r²SCAN+U gives Cs5LiFe2F12 (R-3m) a formation enthalpy of -2.95 eV/atom.